First-principles data

formula  symmetry  method  remark  top zone-centre optical mode [cm-1]
monoclinic Pb4AsI5  #12  BLYP  without LO-TO splitting  139
rhombohedral Sc4Zn3Si  #166  PET-OMat-S (machine-learned potential)  without LO-TO splitting  292
tetragonal Zr2NbIn  #123  PET-OMAD-S (machine-learned potential)  without LO-TO splitting  193
orthorhombic MgZr3  #59  LDA  without LO-TO splitting  273
IrNi3CuAl5  P4mm  MACE-MPA-0 (machine-learned potential)  without LO-TO splitting  364
tetragonal ZrTiZnGa  #119  PBEsol  without LO-TO splitting  255
hexagonal Mg2PdAl  #194  PBEsol  without LO-TO splitting  323
monoclinic La3Au4Sn2  #12  PBEsol  without LO-TO splitting  172